Computed values

Q: What does DFT-PBEsol give for w-BN (uniaxially strained by -2.4% along [1-100])?
A: The hole mass (harmonic mean over directions) is 0.676 m_e.

Q: What does SCAN give for Pd$_{2}$TiZrSi$_{4}$ in Pm, monoclinic (remark: doubtful: it includes the strain energy of another functional's geometry)?
A: The formation energy is -0.54 eV/atom.